Simulation summary

At the r2SCAN with half a core hole level, an O atom (neighbours Zn at 1.92 Å (which has 4 O), Zn at 1.94 Å (4 O), Zn at 2.12 Å (4 O), In at 2.12 Å (5 O)) in a-InGaZnO4 obtained at a quenching rate of 3 K ps⁻¹ (melt-quench model no. 4, without defects, 1 eV smearing, energy calibration from the experimental ZnO peak position) (remark: such values missed their lab check; a learned potential made the glass) shows a photon energy at which the O K-edge absorption cross section first reaches 0.25 Mb of 532.12 eV, an absorption-weighted mean photon energy ⟨E⟩ at the O K edge from 528 to 548 eV of 538.90 eV and an E_peak of the O K-edge absorption (single peak) of 535.5 eV.